First-principles data

At the r2SCAN+rVV10 level, Fm-3m AgBr(100) on I4/mmm Ba3In2O6(001) shows a separation work of 0.913 J/m2, a shortest distance across the interface of 2.36 Å and a dipole-induced potential shift at the interface of 2.44 eV.